Q: What does r²SCAN give for an O atom (bonded to 1 In and 2 Zn; to 1 In, 1 Ga and 2 Zn without the defect; 3.46 Å from the defect) at an O vacancy holding one H (charge -1; as H on metal; the missing O was bonded to 1 In, 2 Ga and 1 Zn; nearest metals Zn at 1.6 Å, In at 2.0 Å, Ga at 2.3 Å, In at 3.2 Å and Ga at 3.4 Å) in InGaZnO4 (amorphous, low density, 5.24 g/cm³) (remark: not checked against measurements; a learned potential made the glass; it may ionize in a larger cell; metals trap two of the electrons, and in HSE06 such forms are almost never as stable as charge +1; without the cell's charged background, about 0.2 eV higher per unit of positive charge; with the core hole its sign may differ)?
A: The initial-state ΔBE(O 1s) vs. the O mean in the defect-free film is -1.03 eV and the initial-state chemical shift of the O 1s XPS binding energy from the same atom's defect-free value is -0.77 eV.

Task: estimate the r²SCAN result for an O atom (neighbours Ga at 1.88 Å (which has 4 O), Zn at 2.02 Å (4 O), In at 2.15 Å (6 O), Zn at 2.19 Å (5 O)) in amorphous In-Ga-Zn oxide (In:Ga:Zn = 5:1:6) (defect-free, quenched sample 2) (remark: not checked against measurements; a learned potential made the glass).
Answer: initial-state ΔBE(O 1s) vs. the O mean in the defect-free film 0.07 eV

Q: What does r²SCAN give for an O atom (bonded to 2 In and 2 Ga; 2.60 Å from the defect) at an O vacancy (charge 0; the missing O was bonded to 2 Ga and 1 Zn; nearest metals Zn at 1.5 Å, Ga at 1.6 Å, Ga at 2.3 Å, Ga at 2.5 Å and Ga at 3.4 Å) in a-In–Ga–Zn–O with cation ratio In:Ga:Zn = 2:1:1 (remark: not checked against measurements; a learned potential made the glass; with the core hole its sign may differ)?
A: The initial-state ΔBE(O 1s) vs. the O mean in the defect-free film is 0.33 eV and the initial-state chemical shift of the O 1s XPS binding energy from the same atom's defect-free value is 0.07 eV.